{"compound": "C13H15CuN3O5", "space_group": "Pc", "method": "r2SCAN+rVV10", "band-gap shift per unit pressure [meV/GPa]": 1.4, "theoretical derivative of the band gap with respect to ln V [eV]": -0.02, "theoretical volume deformation potential of the minimum direct band gap [eV]": -0.06, "bulk modulus −V(∂P/∂V) [GPa]": 13.5}
{"compound": "triple perovskite barium cobalt tantalate", "method": "r2SCAN+U", "band-gap shift per unit pressure [meV/GPa]": -28.7, "theoretical derivative of the band gap with respect to ln V [eV]": 4.35, "theoretical volume deformation potential of the minimum direct band gap [eV]": 4.00, "fractional change in magnetic moment per fractional change in volume": -0.03, "bulk modulus −V(∂P/∂V) [GPa]": 151}
{"compound": "AgAl(SeO4)2", "space_group": "C2/m", "method": "r2SCAN", "band-gap shift per unit pressure [meV/GPa]": 16.8, "theoretical derivative of the band gap with respect to ln V [eV]": -0.62, "bulk modulus −V(∂P/∂V) [GPa]": 36.6}
{"compound": "Zn(NH3)2Se4", "space_group": "P21", "method": "r2SCAN+rVV10", "band-gap shift per unit pressure [meV/GPa]": -94.1, "theoretical derivative of the band gap with respect to ln V [eV]": 1.77, "bulk modulus −V(∂P/∂V) [GPa]": 18.8}
{"compound": "yttrium aluminium monoclinic (YAM)", "method": "r2SCAN", "band-gap shift per unit pressure [meV/GPa]": 51.6, "theoretical derivative of the band gap with respect to ln V [eV]": -6.68, "theoretical volume deformation potential of the minimum direct band gap [eV]": -6.05, "bulk modulus −V(∂P/∂V) [GPa]": 129}
{"compound": "K3NiO2", "space_group": "P42/mnm", "method": "r2SCAN", "band-gap shift per unit pressure [meV/GPa]": -15.2, "theoretical derivative of the band gap with respect to ln V [eV]": 0.47, "theoretical volume deformation potential of the minimum direct band gap [eV]": 0.25, "fractional change in magnetic moment per fractional change in volume": 0.18, "bulk modulus −V(∂P/∂V) [GPa]": 31.2}
{"compound": "C3H5N5O6", "space_group": "P-1", "method": "r2SCAN+rVV10", "band-gap shift per unit pressure [meV/GPa]": -60.3, "theoretical derivative of the band gap with respect to ln V [eV]": 1.24, "theoretical volume deformation potential of the minimum direct band gap [eV]": 1.11, "bulk modulus −V(∂P/∂V) [GPa]": 20.5}
{"compound": "Lu(CH3ON)2(HCO2)3", "space_group": "C2", "method": "r2SCAN", "band-gap shift per unit pressure [meV/GPa]": 16.9, "theoretical derivative of the band gap with respect to ln V [eV]": -0.67, "bulk modulus −V(∂P/∂V) [GPa]": 39.7}